Simulation summary

Task: estimate the r2SCAN result for CaSnF4 (P4/mmm, tetragonal).
Answer: B_0 83 GPa

Task: estimate the r2SCAN result for HoMoB4 (Pbam, orthorhombic).
Answer: B_0 225 GPa

Q: What does r2SCAN give for Ba2Sb2O5 (P2_1/c, monoclinic)?
A: The B_0 is 49 GPa.

Q: What does r2SCAN give for Pb(N3)Cl (P2_1/m, monoclinic)?
A: The B_0 is 46 GPa.

Task: estimate the r2SCAN result for PtAuSn4 (P4/mmm).
Answer: B_0 87 GPa

Task: estimate the r2SCAN result for CoRhAs2 (P2_1/m, monoclinic).
Answer: B_0 163 GPa

Task: estimate the r2SCAN result for ErCo2Ge2 (I4/mmm, tetragonal).
Answer: B_0 128 GPa

Task: estimate the r2SCAN result for Ti2CuGa (P4/mmm, tetragonal).
Answer: B_0 130 GPa

Task: estimate the r2SCAN+U result for Ni3Mn3Te2O16 (Cm).
Answer: B_0 129 GPa

Task: estimate the r2SCAN result for DyCu4Ag (F-43m).
Answer: B_0 122 GPa

Q: What does r2SCAN give for ScHf2ZrN4 (P2/m, monoclinic)?
A: The B_0 is 258 GPa.

Q: What does r2SCAN give for BaVF7 (P2_1/m, monoclinic)?
A: The B_0 is 44 GPa.